An In atom (bonded to 4 O and 1 H; to 6 O without the defect; 1.87 Å from the defect) at interstitial H (charge -1; as H on metal; nearest metals In at 1.8 Å, In at 1.9 Å, Zn at 2.8 Å, Zn at 3.0 Å and Zn at 3.3 Å) in amorphous InGaZnO4 of low density (5.24 g/cm³) was studied in LAK on r²SCAN geometries (remark: such values missed their lab check, which had only other elements; a learned potential made the glass; usually not the lowest form at this charge; includes a lasting rearrangement of the glass), where its quadrupole coupling C_Q of ¹¹⁵In equals 200 MHz.